Calculated properties

single Au atom adsorbed on the Cu(110) surface at a biaxial tensile strain of 3%
functional: transition-state theory on r²SCAN+rVV10
remark: not checked against measurements; the prefactor is assumed, and may be tenfold off
per-path rate constant for adatom exchange with a surface atom at 25 °C: 170000 s⁻¹
per-path rate constant for adatom exchange with a surface atom at 100 °C: 4.1e+06 s⁻¹
per-path rate constant for adatom exchange with a surface atom at 250 °C: 1.6e+08 s⁻¹
per-path rate constant for adatom exchange with a surface atom at 400 °C: 1.2e+09 s⁻¹